α-cristobalite SiO2(101) slab with single (Q3) silanols at a coverage of 4.9 nm⁻², C atom (in a molecule with no bond to the surface; bonded to 2 H and 2 C; one of 2 alike) of intact adsorbed 3-hexyne, adsorbate coverage of 0.61 per nm² / r2SCAN on r2SCAN+rVV10 geometries / ground-state q_Bader(C): 0.21 e / q_Bader(C) with the core hole (hole charge included): -1.08 e / Bader electrons gained by the adsorbate upon core-hole creation (overestimates the charge transfer): 0.05
Mo(110), with half a layer of O in threefold hollows (2×1), C atom (bonded to 2 H, C and Ga; one of 3 alike) of intact adsorbed GaEt3, coverage 0.89 per nm² / r2SCAN on r2SCAN+rVV10 geometries (remark: at best metastable, as a reacted form is lower) / ground-state q_Bader(C): -0.33 e / q_Bader(C) with the core hole (hole charge included): -1.16 e / Bader electrons gained by the adsorbate upon core-hole creation (overestimates the charge transfer): 0.31 / initial-state ΔBE(C 1s) range across like atoms (max − min): 0.32 eV
a-HfO2 (6.7 OH/nm²), C atom (bonded to H and 2 C) of intact adsorbed hexafluoroacetylacetone (enol), adsorbate coverage of 0.84 per nm² / r2SCAN on r2SCAN+rVV10 geometries (remark: one small patch, and a learned potential made the glass; at best metastable, as a reacted form is lower; a bond of the surface opens) / ground-state q_Bader(C): 0.13 e / q_Bader(C) with the core hole (hole charge included): -1.19 e / Bader electrons gained by the adsorbate upon core-hole creation (overestimates the charge transfer): 0.21
Ru(0001) slab with an ordered (2×2) overlayer of O adatoms in threefold hcp positions (¼ monolayer), C atom (in C7H9; bonded to 3 C, and to Ru of the surface) of the adsorbed product of the step Ru(EtCp)2 → Ru(EtCp)* + EtCp*, adsorbate coverage of 0.99 per nm² / r2SCAN on r2SCAN+rVV10 geometries (remark: the product may have lower forms) / ground-state q_Bader(C): -0.12 e / q_Bader(C) with the core hole (hole charge included): -1.16 e / Bader electrons gained by the adsorbate upon core-hole creation (overestimates the charge transfer): 0.89
Si(100)-(2×1):Cl with Cl–Si–Si–Cl dimers, C atom (in C4H12HfO4; bonded to 3 H and O; one of 4 alike) of reacted Hf(OMe)4 (turned into C4H12Cl2HfO4 (with Cl2 from the slab, on Si)), adsorbate coverage of 0.85 per nm² / r2SCAN on r2SCAN+rVV10 geometries (remark: other products may be lower) / ground-state q_Bader(C): 0.54 e / q_Bader(C) with the core hole (hole charge included): -0.51 e / Bader electrons gained by the adsorbate upon core-hole creation (overestimates the charge transfer): 0.15 / initial-state ΔBE(C 1s) range across like atoms (max − min): 0.53 eV